DFT results

Within LAK on r²SCAN geometries, an O atom (bonded to 2 In, 1 Ga and 1 Zn; 2.98 Å from the defect) at interstitial H (charge -1; as H on metal; nearest metals Ga at 1.7 Å, In at 2.2 Å, Ga at 2.8 Å, Zn at 2.9 Å and In at 3.0 Å) in amorphous In-Ga-Zn-O (In:Ga:Zn = 2:3:1) (remark: such values missed their lab check; a learned potential made the glass; usually not the lowest form at this charge; includes a lasting rearrangement of the glass) is found to have a quadrupole coupling C_Q of ¹⁷O of -1.23 MHz. An O atom (bonded to 4 In at 2.13 to 2.28 Å) in amorphous indium-zinc oxide (2:1 In:Zn) (pristine, quenched model 5) was studied in HSE06 on r²SCAN geometries (remark: such values missed their lab check; a learned potential made the glass), where its quadrupole coupling C_Q of ¹⁷O equals 2.45 MHz.